Simulation summary

r2SCAN+rVV10 gives the band of the antisymmetric deformation of CH3 bonded to N (2 modes per cell) at the reacting site after the step NMe2* → MeN=CH2* + H* (earlier: NMe2 is adsorbed alone) on bare Mo(110) (1.1 nm² cell) (remark: such values missed their lab check in r2SCAN+rVV10; the product may have lower forms) an intensity-weighted mean harmonic frequency of 1466 cm⁻¹ and a ν̃_harm with H replaced by ²H of 1057 cm⁻¹. GGA-PBEsol gives the band of the umbrella of CH3 bonded to Si (2 modes per cell) at the reacting site after the step SiMe2(NMe2)2 → SiMe2(NMe2)* + NMe2* on bare monoclinic HfO₂ (1̄11) slab (simulation cell of 1.3 nm²) (remark: such values missed their lab check in r2SCAN+rVV10; the product may have lower forms) an intensity-weighted mean harmonic frequency of 1221 cm⁻¹. RPBE at r2SCAN's lattice gives substitutional nitrogen on the oxygen site (N_O) in hexagonal lanthanum sesquioxide (space group P3̄m1, no. 164) (charge +4, at a 4-fold site of O, C1 but nearly Cs symmetry, local vibrational mode: the 2nd highest of 3, an asymmetric O-N-O stretch) (remark: its lab check passed, but had no case like this) a wave number within the harmonic approximation of 846 cm⁻¹. PBEsol at r2SCAN's lattice gives a scandium–nitrogen defect pair (Sc_Ga–Nᵢ) in α-gallium mononitride (charge +2, Cs symmetry, local vibrational mode: the 2nd highest of 3, in a phonon gap) (remark: its lab check passed, but had no case like this) a wave number within the harmonic approximation of 463 cm⁻¹. RPBE at r2SCAN's lattice gives Mg on Zn's site next to Si on Zn's site in wurtzite ZnO (space group P63mc) (charge +2, Cs symmetry, local vibrational mode: the 2nd highest of 9 found about its light atoms) (remark: its lab check passed, but had no case like this; further local modes may be missing) a wave number within the harmonic approximation of 828 cm⁻¹. GGA-PBEsol gives the band of the O-H stretch of OH bonded to Ga and Mo (one mode per cell) at the reacting site before the step O-MoO2Cl* + H2O → O-MoO2(OH)* + HCl (earlier: MoO2Cl2 binds at O-H and loses Cl as HCl) on a-InGaZnO₄ terminated by OH at an areal density of 6.9 nm⁻² (simulation cell of 1.2 nm²) (remark: such values missed their lab check in r2SCAN+rVV10; one small patch, and a learned potential made the glass) a wave number (harmonic) of 3706 cm⁻¹. r2SCAN+rVV10 predicts that the band of the C-C stretch of CH2 bonded to C and Ru (mixed with the umbrella of CH3 bonded to C; scissor of CH2 bonded to C and Ru; the higher in wavenumber of 2 such; one mode per cell) at the reacting site after the step Ru(dmbd)(CO)3 → Ru(dmbd)(CO)2* + CO (dmbd = 2,3-dimethylbutadiene) on hydroxylated (0001) surface of α-Al₂O₃ at a bridging OH coverage of 15.3 nm⁻² (simulation cell of 1.4 nm²) (remark: such values missed their lab check in r2SCAN+rVV10; the product may have lower forms) has a wave number (harmonic) of 1344 cm⁻¹ and a ν̃_harm with H replaced by ²H of 1039 cm⁻¹. r2SCAN+rVV10 gives the band of the bend of OH bonded to Si (mixed with the Si-O stretch of OH bonded to Si; motion of the slab's own bonds; 5 modes per cell) at the reacting site after the step O-SiMe3* + BCl3 → O-BCl2* + SiMe3Cl (earlier: SiMe3(NMe2) binds at O-H and loses NMe2 as HNMe2) on hydroxylated (101) face of α-cristobalite SiO₂ with 4.9 OH nm⁻² present as single silanols (simulation cell of 1.6 nm²) (remark: such values missed their lab check in r2SCAN+rVV10; the product may have lower forms) an intensity-weighted mean harmonic frequency of 879 cm⁻¹. RPBE at r2SCAN's lattice predicts that a beryllium–silicon defect pair (Be_Al–Si_Al) in 2H-aluminium nitride (charge 0, C1 symmetry, local vibrational mode: the highest of 2, mostly of atoms other than the defect's Si and Be, in a phonon gap) (remark: its lab check passed, but had no case like this) has a wave number within the harmonic approximation of 593 cm⁻¹. r2SCAN+rVV10 predicts that the band of the Si-O stretch of OH bonded to Si (mixed with the bend of OH bonded to Si; motion of the slab's own bonds; the higher in wavenumber of 2 such; 3 modes per cell) on Si0.5Ge0.5(100), with OH on each dimer's Si and H on its Ge, on alternate sides of the row (1.2 nm² cell) (remark: one random arrangement of the alloy) has an intensity-weighted mean harmonic frequency of 886 cm⁻¹. r2SCAN+rVV10 predicts that the band of the rock of CH3 bonded to N (the highest in wavenumber of 3 such; 3 modes per cell) at the reacting site after the step HfCp(NMe2)3 → Hf(C5H5)(NMe2)2* + NMe2* on p(2×2) buckled-dimer reconstruction of clean Si(100) (simulation cell of 1.2 nm²) (remark: the product may have lower forms) has an intensity-weighted mean harmonic frequency of 1245 cm⁻¹ and a ν̃_harm with H replaced by ²H of 1117 cm⁻¹. RPBE at r2SCAN's lattice predicts that a nitrogen–phosphorus defect pair (N_O–P_Ge) in α-quartz germanium(IV) oxide (space group P3₁21, no. 152) (charge 0, C1 symmetry, local vibrational mode: the highest of 7, shared by the defect's P and N) (remark: its lab check passed, but had no case like this) has a wave number within the harmonic approximation of 1201 cm⁻¹. r2SCAN meta-GGA predicts that interstitial C in C (space group Fd-3m) (charge -2, Cs symmetry, local vibrational mode: the highest of 3 found about its light atoms, mainly a stretch of C-C) (remark: the structure may be metastable in r2SCAN) has a wave number within the harmonic approximation of 1892 cm⁻¹, a harmonic frequency with ¹³C substituted for ¹²C at the defect C atom of 1873 cm⁻¹ and an ω_harm (¹²C → ¹³C at one C 1.33 Å from defect C) of 1846 cm⁻¹. rev-vdW-DF2 predicts that the band of the bend of GeH bonded to three Ge (4 modes per cell) at the reacting site after the step B2H6(g) → BH3* + BH3(g) (at two bonded surface atoms (bare Ge and bare Ge)) on otherwise H-covered Ge(110) (1.4 nm² cell) (remark: the product may have lower forms) has an intensity-weighted mean harmonic frequency of 548 cm⁻¹. rev-vdW-DF2 predicts that the band of the scissor of NH2 bonded to Si (4 modes per cell) at the reacting site after the step N-H* + HfCl4 → N-HfCl3* + HCl on (101̄0)-oriented β-Si₃N₄ with 4.5 NH₂ and 4.5 NH surface species per nm² (simulation cell of 1.3 nm²) (remark: such values missed their lab check in r2SCAN+rVV10; the product may have lower forms) has an intensity-weighted mean harmonic frequency of 1532 cm⁻¹. r2SCAN+rVV10 gives a gain peak (mostly the C-H stretch of CH3 bonded to N; the higher in wavenumber of 2 such) in the infrared difference spectrum (after less before, reacting groups only, field normal to the surface, 20 cm-1 line width) of the step SiMe3(NMe2) → SiMe3* + NMe2* on Ru(0001), with a quarter layer of O in hcp hollows (2×2) (simulation cell of 1.0 nm²) (remark: such values missed their lab check in r2SCAN+rVV10; the product may have lower forms) a wave number (harmonic) of 2981 cm⁻¹. r2SCAN meta-GGA gives the phosphorus self-interstitial (Pᵢ) in 3C-gallium monophosphide (charge -1, C2 symmetry, local vibrational mode: the highest of 4 found about its light atoms, mainly a stretch of P-P) a wave number within the harmonic approximation of 542 cm⁻¹ and a harmonic mode frequency ω (64-site supercell, Brillouin zone sampled at one point) of 527 cm⁻¹. r2SCAN+rVV10 predicts that the band of the skeletal bend at Ti bonded to three N and three O (mixed with the motion of the slab's own bonds; 5 modes per cell) on TiN(111), with a full layer of O in the places of the next N (simulation cell of 0.9 nm²) (remark: such values missed their lab check in r2SCAN+rVV10; an idealized termination; less sure, as it couples to atoms that were held) has an intensity-weighted mean harmonic frequency of 328 cm⁻¹. GGA-PBEsol predicts that the band of the Mo-O stretch of O bonded to Mo and two Ti (one mode per cell) at the reacting site before the step MoO2Cl* → MoO2* + Cl* (earlier: MoO2Cl2 dissociates at its bond to Cl) on bare anatase TiO2(101) (1.2 nm² cell) (remark: such values missed their lab check in r2SCAN+rVV10) has a wave number (harmonic) of 764 cm⁻¹. GGA-PBEsol gives the band of the umbrella of CH3 bonded to Si (3 modes per cell) at the reacting site after the step SiMe3(NMe2) → SiMe3* + NMe2* on bare Al(111) (1.1 nm² cell) (remark: such values missed their lab check in r2SCAN+rVV10; the product may have lower forms) an intensity-weighted mean harmonic frequency of 1188 cm⁻¹. r2SCAN meta-GGA gives substitutional magnesium on the silicon site (Mg_Si) in 4H-carborundum (4H polytype, charge -1, nearly C3v symmetry, local vibrational mode: the 4th highest of 4, mostly of atoms other than the defect's Mg, in a phonon gap) (remark: its lab check passed, but had no case like this) a wave number within the harmonic approximation of 644 cm⁻¹ and an ω_harm (²⁶Mg substituted for ²⁴Mg at the defect Mg) of 643 cm⁻¹. r2SCAN meta-GGA gives a nitrogen–vacancy defect pair (N_Se–V_Se) in 2H-tungsten(IV) selenide (2H polytype, at the measured lattice, charge -1, C1 symmetry, local vibrational mode: the 3rd highest of 4) (remark: the ground state's spin is unsure) a wave number within the harmonic approximation of 539 cm⁻¹ and a harmonic frequency ω with nitrogen-15 substituted for the defect's nitrogen-14 atom of 522 cm⁻¹. RPBE at r2SCAN's lattice gives La on Zr's site next to interstitial H in HfZrO4 (space group Pc) (polar orthorhombic phase, Hf and Zr in alternate (001) planes, charge -2, C1 symmetry, local vibrational mode: the highest of 3) a harmonic mode frequency ω (96-site supercell, Brillouin zone sampled at one point) of 1423 cm⁻¹.